First-principles data

## wurtzite Al0.67Sc0.33N alloyed with In at 2.08% of the cation sites, stress-free, one quasi-random Al31Sc16InN48 cell
PBEsol results
remark: the same calculation in r2SCAN+rVV10 missed its lab check
ε∞ perpendicular to c: 5.45
εzz^∞ (z ∥ c): 5.77

## N on O's site in amorphous In-Zn oxide (In:Zn = 1:2), at an O site originally bonded to Zn at 1.95 Å, Zn at 2.03 Å, In at 2.12 Å, In at 2.51 Å
HSE06 results
remark: a learned potential made the glass; not checked against measurements, and a related check on crystals missed; the RPA puts such levels lower in energy; one site in one model; includes a lasting rearrangement of the glass
transition level (1-/1+) below Ec: 0.49 eV

## the first intermediate in the aqueous cleavage of the Ge-Sn bond of GeF3-SnH3 (a cluster model of GeSn) by water, 3 further explicit waters, in pure water, associative path; at this point: adduct
ωB97M-V/SMD//B3LYP-D4 results
Wiberg index of the scissile Ge–Sn bond to the leaving group: 0.86
IAO net charge q(Ge) of the central atom: 1.35 e
IAO atomic charge on the departing Sn atom: 0.55 e

## gas-phase reaction SiMe3(OEt) → SiMe2(OEt) + Me
a collision-limit estimate on PBE0-D3(BJ) results
remark: not checked against measurements
upper bound on log10(k∞/s⁻¹) at 200 °C: -22.5
upper bound on log10(k∞/s⁻¹) at 300 °C: -15.3
upper bound on log10(k∞/s⁻¹) at 400 °C: -10.3

## amorphous indium gallium oxide (In:Ga = 1:5 in atomic ratio) with interstitial hydrogen, Fermi level at the conduction band minimum, against ½H2
HSE06 (relaxed in HSE06) results
remark: a learned potential made the glass; the activation energy is too high, to judge by measurements
inter-sample standard deviation of the lowest formation energy plus the long-range migration barrier, charge state +1: 0.07 eV

## AlMe2Cl adsorbed on α-cristobalite SiO2(101) with 4.9 Cl per nm², coverage 0.61 per nm², intact
r²SCAN+rVV10 results
remark: not checked against measurements; counts from the monomer, though the vapour can be largely dimers; at best metastable, as a reacted form is lower in r2SCAN+rVV10
adsorption energy, negative when adsorption is favourable: -0.49 eV

## otherwise bare Si(001)-2×1, band of the bend of SiH bonded to Ge and two Si (2 modes per cell) at the reacting site before the step H* + H* → H2(g) (at the two atoms of one dimer (Si-H and Ge-H)), 2.4 nm² cell
rev-vdW-DF2 results
ω_harm (intensity-weighted mean): 595 cm-1

## diamond (carbon), vacancy complexed with substitutional boron, charge -1, spin 1, about C3v symmetry, nucleus: C with 3 C at 1.50 to 1.51 Å, with the most spin, mean of 3 alike
PBEsol on HSE06 geometries results
isotropic ¹³C hyperfine coupling constant: 110 MHz
anisotropic ¹³C HFC A_aniso (A∥ = A_iso + 2A_aniso): 25.9 MHz
net unpaired spin inside the atomic Voronoi polyhedron: 0.491 electrons